First-principles data

Compound	Symmetry	Method	Remark	Bulk modulus B [GPa]
MoRuIr6Co4	P-1	r²SCAN	doubtful	286
Sr₂SbBr	I4₁/amd	DFT-LDA	-	33
Hf₄Zr₂GaBi₂	Amm2	r²SCAN	-	113
Ga₂AlN₂As	P3m1	HSE	-	131
BeCd₂SeTe₂	I-4m2	GGA-PBEsol	-	50
TaPd	P4/mmm	GGA-PBEsol	-	230
CsRbNiCl₅	Imm2	GGA-PBEsol	-	13
MgTiNi₂Sb₂	I-42d	GGA-PBEsol	-	117
Ga₄AlP₄Sb	Cm	SevenNet-l3i5 (machine-learned potential)	-	67
Ga₂ScAl₃N₄P₂	Cm	PET-OMAD-S (machine-learned potential)	-	124
Ir₄YBiO₁₂	C2/m	MACE-MPA-0 (machine-learned potential)	-	123
Ta₅Sn	Cmmm	GGA-PBEsol	-	196